Calculated properties

At the r2SCAN+rVV10 shifted to the HSE06 gap level, C9H21O4P (P63) shows an ordinary refractive index at 589 nm of 1.60 and a c-axis refractive index at 589 nm of 1.59.

According to r2SCAN+U, monoclinic GdCrRuO<sub>6</sub> (Cc) has a Cr–O nearest-neighbor distance of 1.84 Å, a Ru–O nearest-neighbor distance of 1.92 Å and a Gd–O nearest-neighbor distance of 2.28 Å.